Computed values

ScHf2V2F15 [R3c] was studied in r2SCAN+U, where its energy of formation equals -3.8 eV/atom.